First-principles data

Task: estimate the optB86b-vdW on r2SCAN geometries result for dissolved In in hexagonal B2Zr (space group P6/mmm) (chemical potentials bounded by the elemental phases or spontaneous vacancy formation, competing compounds not considered) (remark: the same calculation in r2SCAN missed its lab check; may not be converged with the cell's size; this route is in doubt).
Answer: equilibrium activation energy of diffusion by Zr vacancies, from its most stable site (Zr-rich) 11.09 eV and equilibrium activation energy of diffusion by Zr vacancies, from its most stable site (B-rich) 7.26 eV